MgBe₃SeTe₃ [R3m, rhombohedral] by RS-DDH => calculated E_gap 2.4 eV
L10 MnNi [P4/mmm] by LDA (VWN) => N(E) within ~0.4 eV of E_F 1.060 states/eV per atom, maximum local spin moment 2.943 μB
ordered Mg₀.₅Zn₀.₅Sr [Fm-3m, cubic] by MACE-MPA-0 (machine-learned potential) => longitudinal sound speed in the polycrystalline material 3.492 km/s, transverse elastic wave velocity in the polycrystal 2.088 km/s, θ_D from elastic constants 213.7 K
AlNiPtLa [R3m, rhombohedral] by DFT-PBEsol => resistivity ρ at 300 K 18 μΩ cm
ZnSr₂SeO₆ [Fm-3m, cubic] by sX-LDA => mean atomic volume 11 A^3/atom
CsBrF₂ [Pnnm, orthorhombic] by DFT-PBEsol => calculated E_gap 3.4 eV
AgNCO [Cmcm], -0.8% biaxial strain in the (010) plane by r2SCAN+D4 => mean atomic volume 15 A^3/atom
ordered KLu₂Ta₀.₅Nb₀.₅O₆ [Cm, monoclinic] by DFT-PBEsol (remark: doubtful) => reciprocal of the direction-averaged inverse hole effective mass 1.921 m_e
SrZrSb [I4/mmm] by DFT-HSE06 => c33 62.08 GPa, c44 31.87 GPa, Poisson's ratio (Voigt–Reuss–Hill average) 0.231, longitudinal sound speed in the polycrystalline material 3.985 km/s, transverse elastic wave velocity in the polycrystal 2.356 km/s, θ_D from elastic constants 250.9 K
BAl3AsSb3 [R3m] by DFT-PBEsol => lowest optical phonon frequency at Γ (imaginary shown as negative) 43.62 cm^-1
LiSO3F [C2/m] by r2SCAN+D3(BJ) => shortest F–neighbor distance in the first coordination shell 1.571 Å, longest center-to-vertex distance in the F coordination polyhedron 1.571 Å
Ru₂SrGeAs [I4mm, tetragonal], (001) in-plane biaxial strain of +1% by PET-OMat-S (machine-learned potential) (remark: without LO-TO splitting) => highest optical phonon frequency at Γ 262 cm^-1